Compound, System, Method, Hirshfeld atomic charge of Sn [e], Hirshfeld partial charge of each terminal H ligand at the Sn center [e], sum of Hirshfeld atomic charges over the CH2CH3 ligand [e]
gaseous SnH3Et, name: ethyltrihydridotin, ωB97X-D3(BJ), 0.38, -0.09, -0.10